An O atom (bonded to 4 In; 3.81 Å from the defect) at interstitial H (charge +1; as a hydroxyl; nearest metals In at 2.6 Å, In at 2.7 Å, In at 2.8 Å, In at 2.9 Å and In at 3.0 Å) in amorphous In-Zn oxide (In:Zn = 2:1) was studied in LAK on r2SCAN geometries (remark: such values missed their lab check; a learned potential made the glass; the sign means little, as η is near 1), where its C_Q (e²qQ/h) of ¹⁷O equals 2.20 MHz.
An O atom (bonded to 1 Ga and 3 Zn; 2.77 Å from the defect) at an O vacancy (charge 0; the missing O was bonded to 2 Ga and 1 Zn; nearest metals Ga at 1.5 Å, Ga at 1.5 Å, Zn at 2.1 Å, Zn at 3.0 Å and Zn at 3.4 Å) in amorphous Ga-Zn oxide (Ga:Zn = 1:5) was studied in LAK on r2SCAN geometries (remark: such values missed their lab check; a learned potential made the glass), where its C_Q (e²qQ/h) of ¹⁷O equals 4.22 MHz.
Within LAK on r2SCAN geometries, an O atom (bonded to 3 Ga; 3.47 Å from the defect) at interstitial H (charge -1; as a hydroxyl; nearest metals Ga at 2.3 Å, Ga at 2.5 Å, Ga at 2.6 Å, Zn at 2.7 Å and Ga at 2.9 Å) in a-Ga-Zn-O (cation ratio Ga:Zn = 5:1) (remark: such values missed their lab check; a learned potential made the glass; metals trap two of the electrons) is found to have a C_Q (e²qQ/h) of ¹⁷O of 4.72 MHz.
An O atom (bonded to 3 Ga; 3.32 Å from the defect) at interstitial H (charge +1; as a hydroxyl; nearest metals Ga at 2.5 Å, Ga at 2.6 Å, Ga at 2.8 Å, Ga at 2.9 Å and In at 3.1 Å) in a-In-Ga-O (cation ratio In:Ga = 1:2) was studied in LAK on r2SCAN geometries (remark: such values missed their lab check; a learned potential made the glass; includes a lasting rearrangement of the glass), where its C_Q (e²qQ/h) of ¹⁷O equals 5.64 MHz.
Within LAK on r2SCAN geometries, an O atom (bonded to 2 In, 1 Ga and 1 Zn at 1.98 to 2.11 Å) in amorphous In-Ga-Zn oxide (In:Ga:Zn = 2:1:1) (defect-free, quenched sample 8) (remark: such values missed their lab check; a learned potential made the glass) is found to have a C_Q (e²qQ/h) of ¹⁷O of 1.70 MHz.
Within LAK on r2SCAN geometries, an O atom (bonded to 2 Ga and 2 Zn; 3.24 Å from the defect) at an O vacancy (charge +2; the missing O was bonded to 1 In, 1 Ga and 2 Zn; nearest metals Ga at 1.9 Å, Zn at 2.3 Å, Zn at 2.3 Å, In at 2.8 Å and Zn at 3.4 Å) in amorphous In-Ga-Zn oxide (In:Ga:Zn = 1:3:2) (remark: such values missed their lab check; a learned potential made the glass) is found to have a C_Q (e²qQ/h) of ¹⁷O of 2.59 MHz.
An O atom (bonded to 1 In, 2 Ga and 1 Zn at 1.89 to 2.26 Å) in amorphous oxide with a metal composition of In:Ga:Zn = 1:4:1 (defect-free quenched configuration #4) was studied in LAK on r2SCAN geometries (remark: such values missed their lab check; a learned potential made the glass), where its C_Q (e²qQ/h) of ¹⁷O equals 2.53 MHz.
An O atom (bonded to 1 In and 3 Zn; 3.88 Å from the defect) at an O vacancy holding two H (charge +2; as one H on metal and a hydroxyl; the missing O was bonded to 4 Zn; nearest metals Zn at 1.9 Å, Zn at 1.9 Å, Zn at 2.0 Å, Zn at 2.0 Å and Ga at 3.6 Å) in amorphous oxide with a metal composition of In:Ga:Zn = 5:1:6 was studied in r2SCAN (remark: such values missed their lab check; a learned potential made the glass), where its C_Q (e²qQ/h) of ¹⁷O equals -2.92 MHz and its η (EFG) equals 0.63.
Within r2SCAN with semicore states, an O atom (bonded to 1 Ga and 2 Zn at 1.89 to 1.95 Å) in amorphous oxide with a metal composition of In:Ga:Zn = 5:1:3 (defect-free quenched configuration #6) (remark: such values missed their lab check; a learned potential made the glass) is found to have a C_Q (e²qQ/h) of ¹⁷O of 4.11 MHz.
Within HSE06 on r2SCAN geometries, an O atom (bonded to 3 In and 1 Ga; to 2 In and 1 Ga without the defect; 3.58 Å from the defect) at an O vacancy with one H 3.4 Å away (charge -1; as H on metal; the missing O was bonded to 3 In and 1 Ga; the metals nearest to the vacant site are In at 1.5 Å, In at 2.0 Å, Ga at 2.2 Å, In at 3.3 Å and Ga at 3.6 Å) in amorphous In-Ga oxide (In:Ga = 1:1) (remark: such values missed their lab check; a learned potential made the glass; metals trap two of the electrons, and in HSE06 such forms are almost never as stable as charge +1) is found to have a C_Q (e²qQ/h) of ¹⁷O of 2.66 MHz.
An O atom (bonded to 3 In and 1 Ga at 1.87 to 2.38 Å) in a-In-Ga-O (cation ratio In:Ga = 3:1) (defect-free quenched configuration #5) was studied in LAK on r2SCAN geometries (remark: such values missed their lab check; a learned potential made the glass), where its C_Q (e²qQ/h) of ¹⁷O equals 2.41 MHz.
An O atom (bonded to 1 Ga and 3 Zn at 1.82 to 2.41 Å) in amorphous oxide with a metal composition of In:Ga:Zn = 1:3:6 (defect-free quenched configuration #8) was studied in r2SCAN with semicore states (remark: such values missed their lab check; a learned potential made the glass), where its C_Q (e²qQ/h) of ¹⁷O equals 3.57 MHz.
An O atom (bonded to 2 In and 1 Ga; 3.09 Å from the defect) at an O vacancy holding one H (charge -1; as H on metal; the missing O was bonded to 2 In and 2 Ga; nearest metals Ga at 1.7 Å, Ga at 1.9 Å, In at 2.9 Å, In at 3.4 Å and In at 3.4 Å) in amorphous In-Ga-Zn oxide (In:Ga:Zn = 3:2:1) was studied in LAK on r2SCAN geometries (remark: such values missed their lab check; a learned potential made the glass; it may ionize in a larger cell; metals trap two of the electrons, and in HSE06 such forms are almost never as stable as charge +1; includes a lasting rearrangement of the glass), where its C_Q (e²qQ/h) of ¹⁷O equals 4.49 MHz.
Within LAK on r2SCAN geometries, an O atom (bonded to 1 Ga and 2 Zn; 2.92 Å from the defect) at an O vacancy holding one H (charge +1; as H on metal; the missing O was bonded to 1 Ga and 2 Zn; nearest metals Ga at 1.9 Å, Zn at 1.9 Å, Zn at 2.5 Å, Ga at 3.3 Å and Zn at 3.4 Å) in amorphous oxide with a metal composition of In:Ga:Zn = 1:1:2 (remark: such values missed their lab check; a learned potential made the glass) is found to have a C_Q (e²qQ/h) of ¹⁷O of 3.69 MHz.
Within r2SCAN, an O atom (bonded to 3 Ga; 2.92 Å from the defect) at interstitial H (charge -1; as a hydroxyl; nearest metals Zn at 2.4 Å, Ga at 2.5 Å, Ga at 2.6 Å, Zn at 2.6 Å and Ga at 2.9 Å) in a-Ga-Zn-O (cation ratio Ga:Zn = 1:1) (remark: such values missed their lab check; a learned potential made the glass; metals trap two of the electrons) is found to have a C_Q (e²qQ/h) of ¹⁷O of 5.37 MHz and a η (EFG) of 0.48.
Within LAK on r2SCAN geometries, an O atom (bonded to 3 Ga; 2.92 Å from the defect) at an O vacancy holding one H (charge +1; as H on metal; the missing O was bonded to 2 Ga and 1 Zn; nearest metals Ga at 1.8 Å, Zn at 2.1 Å, Ga at 2.7 Å, Ga at 3.6 Å and Ga at 3.6 Å) in a-Ga-Zn-O (cation ratio Ga:Zn = 2:1) (remark: such values missed their lab check; a learned potential made the glass) is found to have a C_Q (e²qQ/h) of ¹⁷O of 5.59 MHz.
Within HSE06 on r2SCAN geometries, an O atom (bonded to 2 In and 1 Ga; 3.74 Å from the defect) at an O vacancy (charge +2; the missing O was bonded to 3 In and 1 Zn; nearest metals Zn at 2.0 Å, In at 2.2 Å, In at 2.6 Å, Zn at 2.8 Å and In at 3.2 Å) in amorphous oxide with a metal composition of In:Ga:Zn = 2:1:2 (remark: such values missed their lab check; a learned potential made the glass) is found to have a C_Q (e²qQ/h) of ¹⁷O of 4.37 MHz.
Within r2SCAN, an O atom (bonded to 4 Zn; 2.67 Å from the defect) at an O vacancy holding two H (charge +2; as one H on metal and a hydroxyl; the missing O was bonded to 4 Zn; nearest metals Zn at 1.9 Å, Zn at 2.0 Å, Zn at 2.2 Å, Zn at 2.4 Å and Zn at 2.7 Å) in amorphous In-Zn oxide (In:Zn = 1:5) (remark: such values missed their lab check; a learned potential made the glass) is found to have a C_Q (e²qQ/h) of ¹⁷O of -3.19 MHz and a η (EFG) of 0.67.
An O atom (bonded to 4 Zn; 2.95 Å from the defect) at interstitial H (charge +1; as a hydroxyl; nearest metals Zn at 2.4 Å, Zn at 2.5 Å, Zn at 2.7 Å, In at 2.8 Å and Zn at 3.0 Å) in a-In-Zn-O (cation ratio In:Zn = 1:3) was studied in HSE06 on r2SCAN geometries (remark: such values missed their lab check; a learned potential made the glass), where its C_Q (e²qQ/h) of ¹⁷O equals -2.23 MHz.
Within LAK on r2SCAN geometries, an O atom (bonded to 1 In and 3 Ga at 1.91 to 2.18 Å) in amorphous oxide with a metal composition of In:Ga:Zn = 2:3:1 (defect-free quenched configuration #8) (remark: such values missed their lab check; a learned potential made the glass) is found to have a C_Q (e²qQ/h) of ¹⁷O of -2.75 MHz.
Within LAK on r2SCAN geometries, an O atom (bonded to 1 Ga and 2 Zn at 1.86 to 1.92 Å) in amorphous oxide with a metal composition of In:Ga:Zn = 2:1:3 (defect-free quenched configuration #3) (remark: such values missed their lab check; a learned potential made the glass) is found to have a C_Q (e²qQ/h) of ¹⁷O of 3.98 MHz.
An O atom (bonded to 1 In and 2 Ga at 1.82 to 2.05 Å) in a-In-Ga-O (cation ratio In:Ga = 1:5) (defect-free quenched configuration #6) was studied in r2SCAN with semicore states (remark: such values missed their lab check; a learned potential made the glass), where its C_Q (e²qQ/h) of ¹⁷O equals 5.24 MHz.
Within HSE06 on r2SCAN geometries, an O atom (bonded to 1 In, 1 Ga and 1 Zn; 3.70 Å from the defect) at an O vacancy with one H 2.9 Å away (charge -1; as H on metal; the missing O was bonded to 2 In, 1 Ga and 1 Zn; the metals nearest to the vacant site are Ga at 1.4 Å, In at 2.0 Å, In at 2.2 Å, Zn at 2.4 Å and Ga at 3.2 Å) in amorphous oxide with a metal composition of In:Ga:Zn = 3:1:1 (remark: such values missed their lab check; a learned potential made the glass; the structure isn't a minimum in HSE06; it may ionize in a larger cell; metals trap two of the electrons, and in HSE06 such forms are almost never as stable as charge +1) is found to have a C_Q (e²qQ/h) of ¹⁷O of 5.59 MHz.
Within r2SCAN, an O atom (bonded to 4 In; 2.66 Å from the defect) at interstitial H (charge +1; as a hydroxyl; nearest metals In at 2.5 Å, In at 2.6 Å, In at 2.7 Å, In at 2.8 Å and In at 2.9 Å) in amorphous In2O3 (remark: such values missed their lab check; a learned potential made the glass) is found to have a C_Q (e²qQ/h) of ¹⁷O of 2.26 MHz and a η (EFG) of 0.70.
Within r2SCAN with semicore states, an O atom (bonded to 4 In at 2.10 to 2.31 Å) in a-In-Zn-O (cation ratio In:Zn = 5:1) (defect-free quenched configuration #6) (remark: such values missed their lab check; a learned potential made the glass) is found to have a C_Q (e²qQ/h) of ¹⁷O of -2.07 MHz.
Within LAK on r2SCAN geometries, an O atom (bonded to 2 In and 1 Ga; 2.61 Å from the defect) at an O vacancy with one H 2.5 Å away (charge -1; as H on metal; the missing O was bonded to 4 In; the metals nearest to the vacant site are In at 1.9 Å, In at 2.0 Å, In at 2.0 Å, In at 2.4 Å and In at 3.7 Å) in amorphous In-Ga-Zn oxide (In:Ga:Zn = 4:1:1) (remark: such values missed their lab check; a learned potential made the glass; the structure isn't a minimum in HSE06; it may ionize in a larger cell; metals trap two of the electrons, and in HSE06 such forms are almost never as stable as charge +1; includes a lasting rearrangement of the glass) is found to have a C_Q (e²qQ/h) of ¹⁷O of 4.78 MHz.
An O atom (bonded to 1 In and 3 Zn; 3.00 Å from the defect) at an O vacancy (charge 0; the missing O was bonded to 4 Zn; nearest metals Zn at 1.4 Å, Zn at 1.6 Å, Zn at 1.7 Å, Zn at 2.3 Å and Zn at 3.1 Å) in a-In-Zn-O (cation ratio In:Zn = 1:2) was studied in LAK on r2SCAN geometries (remark: such values missed their lab check; a learned potential made the glass), where its C_Q (e²qQ/h) of ¹⁷O equals -2.89 MHz.
Within r2SCAN, an O atom (bonded to 2 In and 1 Ga; 3.38 Å from the defect) at an O vacancy with one H 2.6 Å away (charge -1; as H on metal; the missing O was bonded to 1 In, 1 Ga and 1 Zn; the metals nearest to the vacant site are In at 1.5 Å, Ga at 1.6 Å, Ga at 2.6 Å, Ga at 3.5 Å and Ga at 3.6 Å) in am-InGaZnO4 (remark: such values missed their lab check; a learned potential made the glass; the structure isn't a minimum in HSE06; metals trap two of the electrons, and in HSE06 such forms are almost never as stable as charge +1) is found to have a C_Q (e²qQ/h) of ¹⁷O of 4.86 MHz and a η (EFG) of 0.40.
Within HSE06 on r2SCAN geometries, an O atom (bonded to 2 In and 1 Zn; 3.06 Å from the defect) at interstitial H (charge -1; as H on metal; nearest metals Zn at 1.8 Å, In at 1.9 Å, In at 2.9 Å, In at 3.3 Å and In at 3.4 Å) in amorphous oxide with a metal composition of In:Ga:Zn = 10:1:1 (remark: such values missed their lab check; a learned potential made the glass; the structure isn't a minimum in HSE06; usually not the lowest form at this charge) is found to have a C_Q (e²qQ/h) of ¹⁷O of 2.46 MHz.
An O atom (bonded to 2 In and 1 Zn; 2.53 Å from the defect) at an O vacancy holding two H (charge 0; as two H on metals; the missing O was bonded to 1 In, 1 Ga and 2 Zn; nearest metals Ga at 1.6 Å, Zn at 1.9 Å, In at 2.5 Å, Zn at 2.7 Å and Zn at 3.4 Å) in amorphous In-Ga-Zn oxide (In:Ga:Zn = 4:2:3) was studied in LAK on r2SCAN geometries (remark: such values missed their lab check; a learned potential made the glass), where its C_Q (e²qQ/h) of ¹⁷O equals 4.35 MHz.